crystal & symmetry & case & theory & remark & result \\
\hline
a free-standing (100) film of 6 cation layers cut from polar orthorhombic (Pca21) Hf0.5Zr0.5O2 & - & polar axis c, Hf and Zr in alternate planes, 1×2 cell, bare, doped with 1 Ta for Hf and 1 N for O per 51 Å² cell, dopants in the middle layers & LDA on r²SCAN+rVV10 geometries & not checked against measurements; the doped film is only metastable; its sign can depend on which middle layer the dopants took & change in the vacuum-level step ΔE$_{vac}$ due to doping (high-E$_{vac}$ minus low-E$_{vac}$ surface, labeled before doping) -0.10 eV \\
amorphous gallium-zinc oxide (2:1 Ga:Zn) & - & O atom (bonded to 1 Ga and 2 Zn; 3.01 Å from the defect) at an O vacancy with one H 2.0 Å away (charge -1; as H on metal; the missing O was bonded to 2 Ga and 2 Zn; the metals nearest to the vacant site are Ga at 1.5 Å, Zn at 1.6 Å, Ga at 2.0 Å, Zn at 2.7 Å and Zn at 2.8 Å) & HSE06 on r²SCAN geometries & such values missed their lab check; a learned potential made the glass; metals trap two of the electrons & ¹⁷O quadrupole coupling constant (C_Q) 5.88 MHz \\
the reaction cyclo[CCCH2CH2CCH(O)CH2CH2]* → cyclo[CCCH2CH2CH(O)CCH2CH]* + H* on Ir(100) & - & - & harmonic transition-state theory on RPBE//rev-vdW-DF2 & - & log10(k$_1$/s⁻¹), forward step, T = 200 °C 6.4; log10(k$_1$/s⁻¹), forward step, T = 300 °C 7.6; log10(k$_1$/s⁻¹), forward step, T = 400 °C 8.5; log₁₀(k_−1/s⁻¹), reverse step, per site with θ = 1 for each reacting adsorbate, T = 300 °C 5.1 \\
ruthenium monosilicide & Pm$\bar{3}$m & Ag solute, chemical potentials bounded by the elemental phases or spontaneous vacancy formation, competing compounds not considered & PBEsol on r²SCAN geometries & not checked against measurements; this route is in doubt & equilibrium activation energy for diffusion by the interstitial mechanism, relative to its most stable site (Ru-rich limit) 8.14 eV; equilibrium activation energy for diffusion by the interstitial mechanism, relative to its most stable site (Si-rich limit) 7.33 eV \\
Ta at the coincidence interface of Mo(110) with two sheets of graphene & - & 1 solute per 1.12 nm², 16:22 surface-cell coincidence, twist 6.2°, graphene strain -0.1% and -2.6% & RPBE+D4 & the same calculation in r2SCAN missed its lab check; an idealized interface, with no sites tried inside the graphene; its dispersion energy is unsure; its electronic state is unsure & change in ideal work of separation per segregant atom, Rice-Wang thermodynamic model, segregant on the Mo fracture surface (negative if embrittling) -0.25 eV \\
gaseous Zr(NEtMe) & - & name: (ethylmethylamido)zirconium & binary-encounter-Bethe (BEB) theory on G0W0 levels//ωB97X-D3(BJ) & not checked against measurements; a ground state's spin is unsure & electron-impact ionisation rate coefficient for Maxwellian electrons at kT = 2 eV 4.4e-15 m³/s; electron-impact ionisation rate coefficient for Maxwellian electrons at kT = 3 eV 1.7e-14 m³/s; electron-impact ionisation rate coefficient for Maxwellian electrons at kT = 5 eV 5.8e-14 m³/s; electron-impact ionisation rate coefficient for Maxwellian electrons at kT = 10 eV 1.9e-13 m³/s \\
rutile (titanium(IV) oxide) & - & titanium-site vacancy, overall spin moment 0 μB when the defect charge is -2, 1 μB when it is -3, metastable arrangement when it is -3 & DD-r²SCAN & one charge is never the lowest (negative U); depends on the cell's size & triple acceptor level (-3/-2) above E$_v$ 3.00 eV; triple acceptor level (-3/-2) below E$_c$ 0.47 eV \\
the reaction AlI3* → AlI2* + I* on Al-terminated Al3Ti(110) precovered with 8.6 Br per nm² & - & 1.4 nm² cell & r²SCAN+rVV10//rev-vdW-DF2 & the same calculation in rev-vdW-DF2 missed its lab check on clean surfaces' barriers; the layer has a lower arrangement that the search missed; the surface itself rearranges; counts from the reactant's rearranged layer; the top may be too high, as its layer is in a higher form than the reactant's; may include a further rebuilding of the surface; it binds differently on the clean surface & transition-state energy relative to that on the clean surface, both referenced to the gas phase 3.12 eV \\
sinoite (disilicon dinitride oxide) & - & vacancy-carbon pair (V$_{\mathrm{N}}$–C$_{\mathrm{N}}$), ground-state structure at each charge state q & r²SCAN & not checked against measurements & relaxation volume in charge state -1 with the Fermi level at the valence band maximum 3.5 Å3; V$_{rel}$ (q = -1, E$_F$ = CBM) -7.2 Å3 \\
ZB gallium monoarsenide & - & vacancy-arsenic pair (V$_{\mathrm{Ga}}$–As$_{\mathrm{Ga}}$), total spin moment of 0 μB in the -1 charge state and 1 μB in the -2 charge state & DD-r²SCAN & such values missed their lab check & optical ionization energy (vertical) for electron detrapping from charge -2 0.35 eV; vertical emission energy for recombination of a valence band hole with the defect in charge state -2 1.00 eV; optical ionization energy (vertical) for hole detrapping from charge -1 1.33 eV \\
α-quartz silicon(IV) oxide & - & vacancy-phosphorus pair (V$_{\mathrm{Si}}$–P$_{\mathrm{Si}}$), overall spin moment 1 μB when the defect charge is -2, 0 μB when it is -3, metastable arrangement when it is -2 & HISS & one charge is never the lowest (negative U); an unsure charge correction; such values missed their lab check & vertical emission energy for radiative capture of an electron by the defect in charge state -2 1.91 eV; optical ionization energy (vertical) for electron detrapping from charge -3 4.84 eV; vertical emission energy for recombination of a valence band hole with the defect in charge state -3 4.13 eV; optical ionization energy (vertical) for hole detrapping from charge -2 7.06 eV \\
gas-phase reaction Ru(C2H5)Cp(CO)2 + SiH(OSiH3)3 → RuH(C2H5)(CO)2 + Si(OSiH3)3(cyclo[CHCHCHCHCH]) & - & second reactant: a molecular model of a hydride; surface modeled: silica & ωB97X-D3(BJ) & - & Si-C bond length in the second product (bond formed by the reaction) 1.87 Å; MBO of the newly formed Si–C bond in product 2 0.98; Si Hirshfeld charge (reaction site, product 2) 0.56 e \\
TiN(100) with one N at 2.1 Å depth replaced by Pt & - & - & rev-vdW-DF2 & this method missed its lab check on pure metals & substitution energy E$_{sub}$, Pt on N site, μ_Pt = μ(bulk Pt), μ_N = μ(NH$_3$, gas) − 3/2 μ(H$_2$) 6.15 eV; impurity segregation energy, E(this site) − E(same site type 4.3 Å deep) -0.34 eV \\
the reaction TaCp(CO)2* → Ta(CO)2* + (Cp)* on N-terminated ε-TaN(10-11) & - & - & r²SCAN+rVV10//rev-vdW-DF2 & this method puts whole depositions too far uphill; a pose with a barely broken bond is lower & energy of reaction with all species adsorbed separately -0.16 eV \\
O dangling bond (backed by one Si) with added F near the interface of SiO2 on Si(001) (model 3) & - & 5.4 Å deep in a-SiO$_2$, measured from interface 1 & TASK & one site in one model; shallow levels aren't counted; a lower structure may be missing; the passivant doesn't stay bonded at the defect; the defect moves or rebonds away from this site & stable defect charge state q from VBM to CBM of Si -1 e \\
amorphous gallium-zinc oxide (1:5 Ga:Zn) & - & Zn atom (with a share of the trapped electrons; neighbours O at 1.98, 2.04 and 2.09 Å; nearest metal Zn at 2.44 Å; 2.46 Å from the defect) at interstitial H (charge -1; as a hydroxyl; nearest metals Zn at 2.4 Å, Zn at 2.5 Å, Zn at 2.5 Å, Zn at 2.8 Å and Zn at 3.1 Å) & r²SCAN ΔSCF & not checked against measurements; a learned potential made the glass; it may ionize in a larger cell; metals trap two of the electrons, and in HSE06 such forms are almost never as stable as charge +1; without the cell's charged background, about 0.2 eV higher per unit of positive charge & Zn 2p core-level shift (CLS) from the mean Zn binding energy in the pristine film -0.52 eV \\
a-WO$_3$ & - & reaction W-O + H2S → W-SH + H-O of one molecule with one W-O bond, at one 1.7 Å bond picked for a low product, with the attacked W bonded to 4 O, and the leaving O to 1 W & r²SCAN on r²SCAN+rVV10 geometries & the same calculation in r2SCAN+rVV10 missed its lab check on reaction energies; a learned potential made the glass; its cells are open ones, with large voids; the search is unsure in glasses with a metal; the attacked bond doesn't fully break & Δ$_r$E relative to the infinitely separated molecule and glass, negative if exoergic -0.74 eV \\
bare (100) surface of MgO & - & ordered monolayer of the carboxylic acid C5H10O2 (R-COOH → RCOO* + H*, R = butyl, H* on a surface anion), grafting density 3.79 molecules/nm², 1 per simulation cell & BEEF-vdW on rev-vdW-DF2 geometries & this kind of calculation missed its lab check; such changes were mostly too negative & work function change upon coating (vacuum level shift, no band bending) 1.00 eV \\
HfF$_4$ surface with (100) orientation & - & ligand transfer F* + Ga(CH3)3 → CH3* + GaF(CH3)2, which hands CH3 to a top Hf atom (originally bonded to 6 F), surface unit cell of 1.52 nm² & r²SCAN+rVV10 & - & interatomic C-Hf distance in the activated complex (bond made by the reaction) 2.24 Å; interatomic Ga-F distance in the activated complex (bond made by the reaction) 1.94 Å; r(Ga-C) at the TS, bond broken 2.79 Å; r(F-Hf) at the TS, bond broken 2.07 Å; lower-bound estimate of the imaginary harmonic frequency at the transition state 34 1/cm \\
the gas-phase oxidative addition Ni(CO)3 + HF → NiHF(CO)3 & - & - & PW6B95-D3(BJ)//ωB97X-D3(BJ) & the same calculation in ωB97M-V missed its lab check on transition metals' reaction enthalpies; the path may end in a higher isomer of the product & ΔH of reaction at 298 K 98.3 kJ mol⁻¹ \\
4H-carborundum & - & fluorine-aluminum pair (F$_{\mathrm{C}}$–Al$_{\mathrm{Si}}$), 4H polytype, charge +1, spin 1/2, on the hexagonal site of Si and the quasi-cubic site of C, about Cs symmetry, nucleus: Si with 4 C at 1.84 to 1.90 Å, 3.15 Å from the atom with the most spin & PBEsol on HSE06 geometries & this charge is never the stable one & Voronoi spin population of the atom 0.019 electrons \\
fluorinated C-type Y$_2$O$_3$(111) with 3.1 bridging F per nm² & - & recoil ejection of O from the surface, T = 0 K, cell area A = 1.94 nm², E$_{recoil}$ = 10.79 eV, outward and ⊥ surface, O bound to 3 substrate Y atoms, height −0.55 Å relative to the topmost atom, single trajectory & r²SCAN molecular dynamics & - & maximum attractive force on the departing O atom 4.82 eV/Å; O rise at F$_{max}$ 1.25 Å; polar emission angle as the O comes clear of the surface 20 °; tangential kinetic energy of the oxygen atom as it breaks free of the surface 0.17 eV; kinetic energy in the slab upon escape of the oxygen atom 0.36 eV; Δr$_{max}$ of the slab atoms as the ejected O comes clear 0.26 Å \\
2H-aluminium nitride & - & zinc-zinc pair (Zn$_{\mathrm{Al}}$–Zn$_{\mathrm{Al}}$), charge +1, spin 3/2, about Cs symmetry, nucleus: N with 3 Al at 1.89 to 1.91 Å and 1 Zn at 2.17 Å, with the most spin, mean of 2 alike & HSE & - & smallest-magnitude principal value of the ¹⁴N hyperfine tensor -3.89 MHz; nitrogen-14 hyperfine interaction tensor eigenvalue with the middle absolute value -4.28 MHz; principal ¹⁴N hyperfine coupling constant of largest magnitude 24.0 MHz; core contribution to A$_{iso}$(¹⁴N) -9.46 MHz \\
O_i in a-In$_2$O$_3$ & - & averaged across sites & r²SCAN & a learned potential made the glass; not checked against measurements, and a related check on crystals missed & transition level (-2/0) above E$_v$ 0.50 eV \\
α-wolfram & - & migration of the Pt$_{\mathrm{W}}$–V$_{\mathrm{W}}$ pair, path: the lowest for long-range travel & GGA-PBEsol & - & migration energy 1.74 eV \\
NHNH* → 2 NH* on Rh(100) & - & - & optB88-vdW//rev-vdW-DF2 & the same calculation in rev-vdW-DF2 missed its lab check & activation barrier relative to the adsorbed reactant 0.80 eV; E$_{TS}$ relative to the gas-phase reactant -2.24 eV \\
gaseous CoCp(CNMe) & - & name: (cyclopentadienyl)(methyl isocyanide)cobalt & G0W0@ωB97X-D3(BJ)//ωB97X-D3(BJ) & not checked against measurements & binding energy of the occupied level numbered 13 from the HOMO, degenerate sets counted once 12.6 eV; binding energy of the occupied level numbered 14 from the HOMO, degenerate sets counted once 12.7 eV; binding energy of the occupied level numbered 15 from the HOMO, degenerate sets counted once 13.0 eV; binding energy of the occupied level numbered 16 from the HOMO, degenerate sets counted once 13.1 eV; binding energy of the occupied level numbered 17 from the HOMO, degenerate sets counted once 14.1 eV; binding energy of the occupied level numbered 18 from the HOMO, degenerate sets counted once 14.3 eV \\
($\bar{1}$11) facet of monoclinic HfO$_2$ hydroxylated to 2.3 terminal and 2.3 bridging OH sites per nm² & - & band of the Hf-O stretch of OH bonded to two Hf (one mode per cell) at the reacting site before the step O-MoF5* + H2O → O-MoF4(OH)* + HF (earlier: MoF6 binds at O-H and loses F as HF), 1.3 nm² supercell & GGA-PBEsol & not checked against measurements; other bonds also changed, which the equation doesn't show; less sure, as it couples to atoms that were held; rough, from few k-points & I$_{IR}$ per cell (in-plane, x + y) 31 km/mol \\
a single Nb adatom on Cu(111) & - & - & transition-state theory on r²SCAN+rVV10 & this method missed its lab check on barriers; only a scale, as the barrier is under 3 kT & per-path rate constant for hopping in the lowest-barrier direction at 25 °C 6.3e+11 s⁻¹; per-path rate constant for hopping in the lowest-barrier direction at 100 °C 7.4e+11 s⁻¹; per-path rate constant for hopping in the lowest-barrier direction at 250 °C 8.9e+11 s⁻¹; per-path rate constant for hopping in the lowest-barrier direction at 400 °C 9.9e+11 s⁻¹ \\
*AlCl → *Al + *Cl on the mixed Al/Ru-terminated RuAl(110) surface & - & - & harmonic transition-state theory on r²SCAN+rVV10//rev-vdW-DF2 & the same calculation in rev-vdW-DF2 missed its lab check on barriers; the slab's lower magnetic state isn't used & log10(k$_1$/s⁻¹), forward step, T = 200 °C 4.3; log10(k$_1$/s⁻¹), forward step, T = 300 °C 5.7; log10(k$_1$/s⁻¹), forward step, T = 400 °C 6.7; log₁₀(k_−1/s⁻¹), reverse step, per site with θ = 1 for each reacting adsorbate, T = 300 °C 9.4; log10 of the fraction of gas-phase collisions with the surface that lead to reaction at 300 °C 0.0 \\
adsorbate-free Al(111) surface & - & ordered monolayer of the alcohol C18H38O (R-OH → RO* + ½ H2, R = octadecyl), grafting density 3.63 molecules/nm², 1 per simulation cell & optB88-vdW on rev-vdW-DF2 geometries & this kind of calculation missed its lab check; such changes were mostly too negative; noisy by about 0.05 eV; a thicker slab binds a little more weakly & work function shift relative to the uncoated surface -1.43 eV \\
otherwise hydrogen-covered silicon (001)-(2×1) surface with SB steps in the rebonded configuration & - & reaction BCl3(g) → BCl2* + Cl* (dissociative adsorption) at the two atoms of the upper terrace's last dimer (bare Si and bare Si), surface cell area 4.73 nm² & rev-vdW-DF2//r²SCAN+rVV10 & not checked against measurements; a bare dimer is flat rather than buckled in some state & precursor-state adsorption energy before reaction (negative = bound) -0.29 eV; energy of reaction, from isolated reactants to product -2.18 eV \\